Computed values

compound  case  functional  remark  shortest axis of the pseudocubic unit cell [Å]  intermediate pseudocubic lattice constant [Å]  longest pseudocubic lattice parameter [Å]
aluminum and chlorine co-doped monoclinic ZrO₂ (P21/c) with cation-site and anion-site dopant fractions of 6.25% and 3.12% respectively  σ = 0, single SQS configuration, Zr₃₀Al₂O₆₂Cl₂  r2SCAN+rVV10  not checked against measurements  5.156  5.162  5.391
monoclinic (P21/c) Hf0.75Zr0.25O2 with Ba on 6.25% of the cation sites and compensating vacancies on 3.12% of the O sites  stress-free, one quasi-random Hf23Zr7Ba2O62 cell  HSE06 hybrid DFT  not checked against measurements  5.127  5.246  5.322
La-doped antipolar orthorhombic Pbca ZrO₂ with 6.25% La on the cation sites and 1.56% charge-compensating O vacancies on the O sites  epitaxially strained to the (001) plane of the polar phase at +3% biaxial strain, in its own lowest-energy orientation, single Zr₃₀La₂O₆₃ SQS  DFT-LDA  not checked against measurements  4.889  5.193  5.396
ZrO₂ in the antipolar Pbca structure, dual-substituted on the cation sublattice with 12.5% Al and 6.25% Mo  σ = 0, single SQS configuration, Zr₂₆Al₄Mo₂O₆₄  r2SCAN+rVV10  not checked against measurements  4.986  5.038  5.206
tetragonal (P42/nmc) Hf0.5Zr0.5O2 with Na on 6.25% of the cation sites and compensating vacancies on 4.69% of the O sites  stress-free, one quasi-random Hf15Zr15Na2O61 cell  HSE06 hybrid DFT  not checked against measurements; the tetragonal cell is distorted, and is tetragonal only on average  5.099  5.105  5.122
(Zn, W)-codoped t-Hf₀.₅Zr₀.₅O₂ (P42/nmc) with dopants on 6.25% and 6.25% of cation sites, respectively  σ = 0, single SQS configuration, Hf₁₄Zr₁₄Zn₂W₂O₆₄  DFT-LDA  not checked against measurements  5.009  5.014  5.149
monoclinic (P21/c) HfO2 with Lu on 6.25% of the cation sites and compensating vacancies on 1.56% of the O sites  clamped to the polar phase's (111) plane at +2% biaxial strain, in its own lowest orientation, one quasi-random Hf30Lu2O63 cell  DFT (PBEsol)  not checked against measurements  4.944  5.110  5.308
orthorhombic antipolar Hf₀.₅Zr₀.₅O₂ (space group No. 61, Pbca) containing uncompensated oxygen vacancies on 1.56% of the O sublattice  epitaxially strained to the (001) plane of the polar phase at 0% biaxial strain, in its own lowest-energy orientation, single Hf₁₆Zr₁₆O₆₃ SQS  r2SCAN+rVV10  not checked against measurements  5.013  5.040  5.249
vacancy-compensated K-doped HfO₂ (monoclinic, P21/c) with 6.25% K on cation sites and 4.69% vacancies on O sites  σ = 0, single SQS configuration, Hf₃₀K₂O₆₁  r2SCAN meta-GGA  not checked against measurements  5.112  5.206  5.316
tetragonal (P42/nmc) Hf0.5Zr0.5O2 with uncompensated vacancies on 3.12% of the O sites  clamped to the polar phase's (001) plane at -2% biaxial strain, in its own lowest orientation, one quasi-random Hf16Zr16O62 cell  r2SCAN+rVV10  not checked against measurements  4.940  5.142  5.195
aluminum and fluorine co-doped monoclinic Hf₀.₅Zr₀.₅O₂ (P21/c) with cation-site and anion-site dopant fractions of 6.25% and 3.12% respectively  σ = 0, single SQS configuration, Hf₁₅Zr₁₅Al₂O₆₂F₂  r2SCAN meta-GGA  not checked against measurements  5.124  5.154  5.334
polar orthorhombic (Pca21) HfO2 with La on 6.25% of the cation sites and compensating vacancies on 1.56% of the O sites  clamped to the polar phase's (111) plane at +3% biaxial strain, in its own lowest orientation, one quasi-random Hf30La2O63 cell  DFT (PBEsol)  not checked against measurements  5.115  5.129  5.326